Simulation summary

When an O atom (neighbours In at 2.10 Å (which has 5 O), In at 2.13 Å (5 O), In at 2.22 Å (6 O), In at 2.31 Å (6 O)) in amorphous In-Ga-Zn oxide (In:Ga:Zn = 2:3:1) (defect-free, quenched sample 2, 1 eV broadening, energy scale calibrated to ZnO's measured peak) is calculated with LAK with a full core hole on r²SCAN geometries (remark: such values missed their lab check; a learned potential made the glass), the O K-edge absorption threshold (taken at a cross-section of 0.25 Mb) is 531.90 eV, the spectral centroid Ec of the oxygen K-edge absorption in the range 528 to 548 eV is 538.18 eV, the photon energy of the 1st of 3 absorption maxima at the oxygen K edge is 533.1 eV, the O K-edge XAS peak position (peak 2 of 3) is 537.6 eV and the position of the 3rd of 3 oxygen K-edge X-ray absorption peaks is 544.9 eV. We ran r²SCAN with half a core hole on an O atom (neighbours Zn at 1.92 Å (which has 4 O), In at 2.12 Å (5 O), In at 2.20 Å (6 O)) in amorphous ternary oxide containing indium and zinc in a mole ratio of 5 to 1 (defect-free quenched configuration #3, spectral broadening 1 eV, measured ZnO peak used as the energy calibration standard) (remark: such values missed their lab check; a learned potential made the glass) and found that its O K-edge absorption threshold (taken at a cross-section of 0.25 Mb) is 530.71 eV, its spectral centroid Ec of the oxygen K-edge absorption in the range 528 to 548 eV is 538.58 eV, its photon energy of the 1st of 2 absorption maxima at the oxygen K edge is 532.7 eV and its O K-edge XAS peak position (peak 2 of 2) is 535.8 eV.